GGA-PBEsol predicts that monoclinic ZnCd<sub>5</sub>S<sub>4</sub>Te<sub>2</sub> (#8) has a formation energy per atom of -0.5 eV per atom.

LDA predicts that tetragonal PdTa (#129) has a formation energy per atom of -0.4 eV per atom.

GGA-PBEsol predicts that tetragonal Cr<sub>7</sub>Ta (#139) has a formation energy per atom of 0.1 eV per atom.

rVV10 predicts that SnTi2S2Se4 (C2) has a formation energy per atom of -0.9 eV per atom.

mBEEF predicts that rhombohedral Ga<sub>3</sub>RuAl<sub>2</sub> (#166) (remark: doubtful: it includes the strain energy of another functional's geometry) has a formation energy per atom of -0.1 eV per atom.

r²SCAN gives Zr6ZnAg (Pm-3) a formation energy per atom of -0.1 eV per atom.

r²SCAN predicts that cubic BiRhTi (#216) has a formation energy per atom of -0.6 eV per atom.

HSE gives VIr3 (Pm-3m) (remark: doubtful: it includes the strain energy of another functional's geometry) a formation energy per atom of -0.6 eV per atom.

HSE predicts that tetragonal Cd<sub>2</sub>K<sub>3</sub>Cl<sub>7</sub> (#139) has a formation energy per atom of -1.7 eV per atom.

LDA predicts that Rb2MoCl4Br2 (I4/mmm) has a formation energy per atom of -1.7 eV per atom.

LAK gives CsCl-type RuV a formation energy per atom of -0.3 eV per atom.

HSE gives CsRb3TlBr5 (P1) a formation energy per atom of -1.7 eV per atom.

revTPSS gives monoclinic InKCs<sub>2</sub>Br<sub>3</sub>Cl (#6) (remark: doubtful: it includes the strain energy of another functional's geometry) a formation energy per atom of -1.6 eV per atom.

GGA-PBEsol predicts that orthorhombic Zn<sub>3</sub>PbSe<sub>2</sub>Te<sub>2</sub> (#38) has a formation energy per atom of -0.4 eV per atom.

GGA-PBEsol gives monoclinic CdBe<sub>2</sub>Mg<sub>3</sub>Te<sub>6</sub> (#8) a formation energy per atom of -0.5 eV per atom.

MACE-MPA-0 (machine-learned potential) gives rhombohedral VTi<sub>3</sub>C<sub>2</sub> (#166) a formation energy per atom of -0.6 eV per atom.